scheelite SrWO4 | derived from a search for surface states (r2SCAN) | bulk bandgap retention at the surface with a semilocal functional 99 %
CaBe2N2 (I4/mcm, tetragonal) | derived from a search for surface states (r2SCAN) | bulk bandgap retention at the surface with a semilocal functional 38 %
arsenopyrite-type RuSbS | derived from a search for surface states (r2SCAN) (remark: may differ on a face or cut of like energy) | bulk bandgap retention at the surface with a semilocal functional 32 %
SrZn2P2 (P-3m1, trigonal) | derived from a search for surface states (r2SCAN) | bulk bandgap retention at the surface with a semilocal functional 100 %
chalcopyrite CuBSe2 | derived from a search for surface states (r2SCAN) | bulk bandgap retention at the surface with a semilocal functional 66 %
Cd3ZnTe4 (P-43m, cubic) | derived from a search for surface states (r2SCAN+rVV10) | bulk bandgap retention at the surface with a semilocal functional 99 %
hexagonal YGaO3 (P6_3cm, hexagonal) | derived from a search for surface states (r2SCAN) | bulk bandgap retention at the surface with a semilocal functional 90 %
Mg2GaSbN4 (Pc, monoclinic) | derived from a search for surface states (r2SCAN+rVV10) | bulk bandgap retention at the surface with a semilocal functional 84 %
Ag2MgGeO4 (Pc, monoclinic) | derived from a search for surface states (r2SCAN+rVV10) (remark: may differ on a face or cut of like energy; a learned potential puts a cut that couldn't be used 0.06 J/m² lower) | bulk bandgap retention at the surface with a semilocal functional 64 %
CaMgGe2O6 (C2/c) | derived from a search for surface states (r2SCAN) (remark: may differ on a face or cut of like energy) | bulk bandgap retention at the surface with a semilocal functional 92 %
HgCd3Te4 (P-43m, cubic) | derived from a search for surface states (r2SCAN+rVV10) (remark: may differ on a face or cut of like energy) | bulk bandgap retention at the surface with a semilocal functional 100 %
ZnGaPS (R3m, rhombohedral) | derived from a search for surface states (r2SCAN) | bulk bandgap retention at the surface with a semilocal functional 92 %